First-principles data

Calculations on the Pt_Hf defect in tetragonal SrHfO3 (Pt doping level: 25%) with HSE06 (remark: doubtful) yield a ⟨d_NN⟩ (dopant site, 6-fold coordination) of 2.006 Å and a relative change in mean atomic volume of -3.026 %.
Calculations on the B_Sn defect (site 1 of 2) in SnS2 [R-3m, No. 166] (sublattice concentration 1/12) with r²SCAN+rVV10 yield a ⟨d_NN⟩ (dopant site, 6-fold coordination) of 2.330 Å and a relative change in mean atomic volume of -0.828 %.
With r²SCAN, we obtain for Pt substituting for Mo (site 1 of 2) in MoN [P31c] (1 in 24) (remark: doubtful: a reported test of magnetic order or of stability may not show what is said of it) a ⟨d_NN⟩ (dopant site, 6-fold coordination) of 2.311 Å.
Calculations on the As_Ti defect in cubic SrTiO3 (sublattice concentration 1/8) with r²SCAN (remark: doubtful: the cell's symmetry or starting geometry may have kept it from a lower structure) yield a ⟨d_NN⟩ (dopant site, 6-fold coordination) of 1.849 Å.
Calculations on the Se_Ni defect in γ-Ni2SiO4 (sublattice concentration 1/8) with HSE06 yield a ⟨d_NN⟩ (dopant site, 6-fold coordination) of 2.284 Å and a relative change in mean atomic volume of 6.583 %.
Calculations on the Ti_Bi defect in LaBiAl2O6 [R3, No. 146] (sublattice concentration 1/4) with r²SCAN (remark: doubtful: the run may have ended in a false, metastable or unconverged electronic or spin state) yield a ⟨d_NN⟩ (dopant site, 6-fold coordination) of 2.173 Å.
With HSE06, we obtain for the S_Br defect (site 2 of 2) in Fr5AuBr4 [Fmmm, No. 69] (sublattice concentration 1/12) (remark: doubtful: the run may have ended in a false, metastable or unconverged electronic or spin state) a ⟨d_NN⟩ (dopant site, 6-fold coordination) of 3.730 Å.
With r²SCAN, we obtain for the P_C defect (next to 6 Ta) in Ta4VC5 [I4/mmm, No. 139] (sublattice concentration 1/25) (remark: doubtful: the cells may differ in a second way, such as a distortion that only some of them made, so their differences needn't come from the stated change) a ⟨d_NN⟩ (dopant site, 6-fold coordination) of 2.425 Å.
Calculations on Hg substituting for Au (next to 2 Au and 4 Pt) in Ba2Pt5Au5 [Pmmm] (20% Hg) with r²SCAN yield a ⟨d_NN⟩ (dopant site, 6-fold coordination) of 2.792 Å and a relative change in mean atomic volume of 1.487 %.
Calculations on Ge substituting for Bi in Ba2BiNbO6 [C2/c] (1 in 4) with r²SCAN yield a ⟨d_NN⟩ (dopant site, 6-fold coordination) of 2.126 Å and a relative change in mean atomic volume of 0.218 %.
Calculations on the B_Si defect (6-fold site) in BaSi4O9 [P-6c2, No. 188] (sublattice concentration 1/8) with r²SCAN yield a ⟨d_NN⟩ (dopant site, 6-fold coordination) of 1.902 Å and a relative change in mean atomic volume of 1.954 %.